Simulation summary

Compound	Symmetry	Case	Theory	Remark	Result
Sn2Pb3SeTe4	Cm	-	HSE06@PBE	-	calculated lowest direct band-gap energy E_dir 0.481 eV
W2O3S3	Cmmm	-	CHGNet 0.3.0 (machine-learned potential)	without LO-TO splitting	maximum zone-center phonon frequency (no LO-TO splitting) 566 cm-1
NaLaTi2O6	Fm-3m, #225	at 6 gigapascals	DFT (r2SCAN)	-	cell length a 7.676 Å; volumetric mass density 5.192 g/cm³; ⟨dNN⟩ 2.078 Å; shortest bond length from O to its first coordination sphere 1.919 Å; maximum first-shell O–neighbour separation r_max 1.919 Å; relative change in volume ΔV/V0 -2.808 %
NbMoS2Se2	-	sheet	DFT (PBE)	-	electronic DOS in a window of about ±0.2 eV centered on the Fermi energy 0.548 states/eV per atom
HgSiSe3	Cm, #8	at 1.5 gigapascals	DFT (r2SCAN)	-	electronic DOS in a window of about ±0.2 eV centered on the Fermi energy 0.036 states/eV per atom
Mg2LaTe3F	P-6m2, #187	+0.8% (0001) biaxial strain	DFT (r2SCAN)	-	calculated band gap Eg 1.82 eV
rutile TiO2	P42/mnm	+0.75% biaxial strain in the (001) plane	SevenNet-l3i5 (machine-learned potential)	-	strain energy per atom 1.181 meV per atom; average in-plane normal stress (+ tensile, − compressive) 2.334 GPa
tetragonal LiInO2	-	+3.6% (001) biaxial strain	DFT (PBEsol)	-	mean atomic volume 11.2 Å^3/atom
orthorhombic perovskite KNbO3	-	+2% uniaxial deformation along [100], cell otherwise fixed	DFT (PBE)	-	⟨dNN⟩ 2.089 Å; shortest bond length from O to its first coordination sphere 1.871 Å; maximum first-shell O–neighbour separation r_max 2.043 Å
BaSrCd4Sb4	P2/m, #10	-	DFT (PBE)	-	mean atomic volume 32.4 Å^3/atom
WSiC2	P3m1, #156	P3m1 site ordering, fraction of unlike pairs = 38%	DFT (PBEsol)	-	mean atomic volume 11.5 Å^3/atom
WMo3	C2/m, #12	-1% (010) biaxial strain	DFT (r2SCAN)	-	mean atomic volume 15.6 Å^3/atom
Fe3Co4Pt	Cmmm, #65	-1.2% [001] uniaxial strain	EAM (force field)	doubtful: it relaxed to a cell whose proportions differ from the given one's by over 8%	strain energy per atom 1.086 meV per atom; uniaxial stress (+ tensile, − compressive) -2.516 GPa
CaZnCl4	-	two-dimensional (2D) nanosheet, biaxial strain ε∥ = +3%	HSE06@PBE	-	calculated band gap Eg 5.25 eV
MnFe2Ni3	C2/m	-0.5% biaxial strain in the (100) plane	BLYP	-	electronic DOS in a window of about ±0.4 eV centered on the Fermi energy 0.983 states/eV per atom; spin polarization near EF 3.84 %; largest local spin magnetic moment μ_spin 2.725 μ_B
Cu5S2Se2Te	R3m	-	PET-OMat-S (machine-learned potential)	-	lowest optical-branch frequency at the BZ center (negative for an imaginary mode) 24.39 cm-1